Q: What does DFT-PBEsol give for AlGaIn3Pt in I212121?
A: The density of states within about 0.4 eV of the Fermi level is 0.326 states/eV per atom, the shear modulus (Hill average) is 23.71 GPa, the Young's modulus (Hill average) is 64.26 GPa, the highest zone-centre vibration of the computed cell is 274.6 cm⁻¹, the energy of mixing from PtAl4Ga and PtIn4Ga in the P4/mmm structure is 32.51 meV/atom and the Poisson's ratio (Hill average) is 0.355.

Q: What does rev-vdW-DF2 give for NbMo3Se6Te2 in P3m1?
A: The density of states within about 0.4 eV of the Fermi level is 0.257 states/eV per atom.

Q: What does SG4 give for a neutral vacancy on the Ru sublattice in AlRu2W in Fm-3m (supercell of 32 atoms)?
A: The density of states within about 0.4 eV of the Fermi level is 0.886 states/eV per atom.

Q: What does rMS-RPBEl give for Ti substituting for Hf in Mg3Hf2 in R-3m (1 in 14)?
A: The density of states within about 0.4 eV of the Fermi level is 0.649 states/eV per atom.

Task: estimate the DFT-HSE06 result for BLa2Pd4Rh2 in P4/mmm.
Answer: density of states within about 0.4 eV of the Fermi level 0.146 states/eV per atom

Task: estimate the r2SCAN+SOC result for a neutral Cu-on-Nb antisite in NbCu2 in P63/mmc (36-atom cell).
Answer: density of states within about 0.4 eV of the Fermi level 0.972 states/eV per atom

Q: What does vdW-DF3-opt1 give for β-molybdenum digermanide?
A: The density of states within about 0.4 eV of the Fermi level is 0.265 states/eV per atom.

Q: What does DFT-PBEsol give for neutral Cu on the Ga site (5-fold site) in CuGa3Pd4Y2 in P-4m2 (supercell of 40 atoms)?
A: The density of states within about 0.4 eV of the Fermi level is 0.504 states/eV per atom.

Task: estimate the OFR2 result for a neutral vacancy on the Nb sublattice in Hf2N4NbZr in P4/mmm (supercell of 32 atoms).
Answer: density of states within about 0.4 eV of the Fermi level 0.345 states/eV per atom

Task: estimate the r2SCAN+rVV10 result for Ni substituting for Au in Au2Cu3 in P4/m (1 in 12).
Answer: density of states within about 0.4 eV of the Fermi level 0.284 states/eV per atom

Task: estimate the DFT-HSE06 result for a Hf atom occupying a Zr lattice site in MgNZr3 in Pm-3m (1 in every 24 substituted).
Answer: density of states within about 0.4 eV of the Fermi level 0.401 states/eV per atom

Task: estimate the r2SCAN+SOC result for a Pb atom occupying an In lattice site (site 1 of 5) in Cu11In9 in P2/m (1 in every 18 substituted).
Answer: density of states within about 0.4 eV of the Fermi level 0.245 states/eV per atom

Task: estimate the vdW-DF-cx result for a Hf atom occupying a Ti lattice site in InIr2Ti in I4/mmm (Hf doping level: 12.5%).
Answer: density of states within about 0.4 eV of the Fermi level 0.308 states/eV per atom

Q: What does DFT-HSE06 give for AlC2Nb4P in P-6m2?
A: The density of states within about 0.4 eV of the Fermi level is 0.316 states/eV per atom.

Q: What does DFT (LDA) give for a neutral vacancy on the In sublattice in Ag2InY5 in I4/mcm (supercell of 32 atoms)?
A: The density of states within about 0.4 eV of the Fermi level is 1.270 states/eV per atom.

Task: estimate the DFT-PBEsol result for As substituting for P in FePdP in P4/nmm (1 in 8).
Answer: density of states within about 0.4 eV of the Fermi level 0.915 states/eV per atom, spin polarisation near the Fermi level -36.92 %, net spin moment of the cell 4.758 μB and largest spin moment on one atom 0.583 μB

Task: estimate the r2SCAN+D3(BJ) result for neutral Sn on the Cu site in Cu4SnZn8 in C2/m (supercell of 26 atoms).
Answer: density of states within about 0.4 eV of the Fermi level 0.295 states/eV per atom

Q: What does HSE06+D3(BJ) give for HfS3SnTe in P3m1 (remark: doubtful)?
A: The density of states within about 0.4 eV of the Fermi level is 0.164 states/eV per atom.

Task: estimate the DFT-HSE06 result for a neutral vacancy on the Ag sublattice in Ag4PdSr in F-43m (supercell of 24 atoms).
Answer: density of states within about 0.4 eV of the Fermi level 0.260 states/eV per atom

Task: estimate the SCAN+rVV10 result for an Au atom occupying a Co lattice site in CoFeGaNi in I-4m2 (1 in every 8 substituted).
Answer: density of states within about 0.4 eV of the Fermi level 0.475 states/eV per atom, spin polarisation near the Fermi level -22.16 %, net spin moment of the cell 35.46 μB and largest spin moment on one atom 2.985 μB

Q: What does DFT-r2SCAN give for a Fe atom occupying a Co lattice site in Co2In3 in P-3m1 (1 in every 12 substituted) (remark: doubtful: the cells may differ in a second way, such as a distortion that only some of them made, so their differences needn't come from the stated change)?
A: The density of states within about 0.4 eV of the Fermi level is 0.542 states/eV per atom, the spin polarisation near the Fermi level is -47.15 %, the net spin moment of the cell is 14.72 μB and the largest spin moment on one atom is 2.820 μB.

Task: estimate the DFT-r2SCAN result for a Cu atom occupying an Ir lattice site in IrMnPt2 in P4/mmm (1 in every 8 substituted).
Answer: density of states within about 0.4 eV of the Fermi level 0.728 states/eV per atom, spin polarisation near the Fermi level 2.39 %, net spin moment of the cell 0.290 μB and largest spin moment on one atom 3.882 μB

Q: What does DFT-PBEsol give for TiNbTa8Mo2 in P-1?
A: The density of states within about 0.4 eV of the Fermi level is 1.115 states/eV per atom, the shear modulus (Hill average) is 65.90 GPa, the Young's modulus (Hill average) is 178.6 GPa, the highest zone-centre vibration of the computed cell is 225.3 cm⁻¹, the energy of mixing from NbTa4Mo and TiTa4Mo in the C2/m structure is 1.332 meV/atom and the Poisson's ratio (Hill average) is 0.355.

Q: What does DFT-PBEsol give for a neutral vacancy on the Nb sublattice in Hf2Mo3Nb in R-3m (supercell of 24 atoms)?
A: The density of states within about 0.4 eV of the Fermi level is 0.858 states/eV per atom.